We ran DFT-r2SCAN on the bcc Mo Σ19 (116)[1-10] symmetric tilt grain boundary containing Cl (Mo-site substitution, d = 0.9 Å from the GB plane, GB area per solute 0.61 nm²) (remark: this method missed its lab check) and found that its segregation energy relative to a substitutional site in bulk Mo (negative = favorable segregation) is -2.18 eV.